monoclinic CaSb2O4 in C2/m by DFT-r2SCAN → net moment 0.00 μB per atom
Ti2TaC3 in P4/nmm by DFT-r2SCAN → net moment 0.00 μB per atom
WZ GaAs by r2SCAN+rVV10 → net moment 0.00 μB per atom
tetragonal Zn23Be8SnTe32 in P-42m by HSEsol → net moment 0.00 μB per atom
rock salt BaTe by r2SCAN+rVV10 → net moment 0.00 μB per atom
rhombohedral BeSnF6 in R-3 by DFT-r2SCAN → net moment 0.00 μB per atom
monoclinic Pb17BiTi6O36 in Cm by r2SCAN+rVV10 → net moment 0.00 μB per atom
trigonal RbZr6Cl7 in P3 by r2SCAN+rVV10 → net moment 0.00 μB per atom